{"formula": "tetragonal Ti2Hf2O", "sg": "P4/mmm, #123", "case": "in the unit cell of Hf2Zr2O", "xc": "AM05", "density of states within about 0.2 eV of the Fermi energy [states/eV per atom]": 0.882}